Ga2Al3N2As3 (space group R3m) | r2SCAN meta-GGA | DOS near EF (about ±0.2 eV) 0.066 states/eV per atom
Si2CGe (space group P3m1), -1% biaxial strain in the (10-10) plane | DFT (PBE) | DOS near EF (about ±0.2 eV) 0.232 states/eV per atom | ΔE vs. the undeformed cell 1.924 meV/atom | mean biaxial stress (tension positive) -2.031 GPa